First-principles data

G₀W₀@r²SCAN gives InMoTe3 (Pm) an electrons' onset of fast impact ionisation by G0W0 of 3.5 eV, a holes' onset of fast impact ionisation by G0W0 of 3.3 eV, a lifetime of electrons 15 eV above the conduction bottom by G0W0 of 0.49 fs and a calculated band gap by G0W0, as the ionisation rates use it of 1.19 eV.
G₀W₀@r²SCAN gives orthorhombic distrontium silicide (Pnma, orthorhombic) an electrons' onset of fast impact ionisation by G0W0 of 2.9 eV, a calculated band gap by G0W0, as the ionisation rates use it of 0.93 eV and a lifetime of electrons 15 eV above the conduction bottom by G0W0 of 0.27 fs.
G₀W₀@r²SCAN predicts that orthorhombic Mg2LiGeO3N (Pmn21, orthorhombic) has an electrons' onset of fast impact ionisation by G0W0 of 12.0 eV, a calculated band gap by G0W0, as the ionisation rates use it of 5.30 eV, a holes' onset of fast impact ionisation by G0W0 of 13.1 eV and a lifetime of electrons 15 eV above the conduction bottom by G0W0 of 2.54 fs.
G₀W₀@r²SCAN predicts that monoclinic hafnium trisulfide (P21/m, monoclinic) has an electrons' onset of fast impact ionisation by G0W0 of 6.5 eV, a calculated band gap by G0W0, as the ionisation rates use it of 2.33 eV, a holes' onset of fast impact ionisation by G0W0 of 4.7 eV and a lifetime of electrons 15 eV above the conduction bottom by G0W0 of 0.63 fs. Experimentally, it has an optical gap of 1.95 eV (ZrSe3 type, diffuse reflectance spectroscopy).
G₀W₀@r²SCAN gives orthorhombic hafnium carbodiimide (Pbcn, orthorhombic) an electrons' onset of fast impact ionisation by G0W0 of 7.6 eV, a calculated band gap by G0W0, as the ionisation rates use it of 4.65 eV and a lifetime of electrons 15 eV above the conduction bottom by G0W0 of 1.22 fs.
G₀W₀@r²SCAN gives Sr2PbTiO6 (P21/c) an electrons' onset of fast impact ionisation by G0W0 of 9.1 eV, a holes' onset of fast impact ionisation by G0W0 of 6.9 eV, a lifetime of electrons 15 eV above the conduction bottom by G0W0 of 1.28 fs and a calculated band gap by G0W0, as the ionisation rates use it of 3.53 eV.
G₀W₀@r²SCAN predicts that orthorhombic lithium gallium oxide (Pmc21, orthorhombic) has an electrons' onset of fast impact ionisation by G0W0 of 13.5 eV, a calculated band gap by G0W0, as the ionisation rates use it of 6.03 eV and a lifetime of electrons 15 eV above the conduction bottom by G0W0 of 5.15 fs. Experimentally, LiGaO2 (orthorhombic, Pna21) has a band gap of 5.6 eV.
G₀W₀@r²SCAN gives orthorhombic SrGaP (strontium gallium phosphide) (Pnma, orthorhombic) an electrons' onset of fast impact ionisation by G0W0 of 3.3 eV, a holes' onset of fast impact ionisation by G0W0 of 3.9 eV, a lifetime of electrons 15 eV above the conduction bottom by G0W0 of 0.34 fs and a calculated band gap by G0W0, as the ionisation rates use it of 0.90 eV.
G₀W₀@r²SCAN gives orthorhombic ordered FeSe1.5S0.5 (Pmn21, orthorhombic) an electrons' onset of fast impact ionisation by G0W0 of 2.2 eV, a calculated band gap by G0W0, as the ionisation rates use it of 0.94 eV, a holes' onset of fast impact ionisation by G0W0 of 2.8 eV and a lifetime of electrons 15 eV above the conduction bottom by G0W0 of 0.51 fs.
G₀W₀@r²SCAN predicts that tetragonal Ac3Sr2N3H4 (I4/mmm, tetragonal) has an electrons' onset of fast impact ionisation by G0W0 of 4.4 eV, a calculated band gap by G0W0, as the ionisation rates use it of 0.96 eV, a holes' onset of fast impact ionisation by G0W0 of 10.8 eV and a lifetime of electrons 15 eV above the conduction bottom by G0W0 of 0.54 fs.
G₀W₀@r²SCAN predicts that In4ZrTiSe10 (P1) has an electrons' onset of fast impact ionisation by G0W0 of 4.2 eV, a holes' onset of fast impact ionisation by G0W0 of 2.8 eV, a lifetime of electrons 15 eV above the conduction bottom by G0W0 of 0.54 fs and a calculated band gap by G0W0, as the ionisation rates use it of 1.22 eV.
G₀W₀@r²SCAN gives orthorhombic AlNa2GeO3N (Pmn21, orthorhombic) an electrons' onset of fast impact ionisation by G0W0 of 11.7 eV, a calculated band gap by G0W0, as the ionisation rates use it of 3.78 eV, a holes' onset of fast impact ionisation by G0W0 of 14.0 eV and a lifetime of electrons 15 eV above the conduction bottom by G0W0 of 2.44 fs.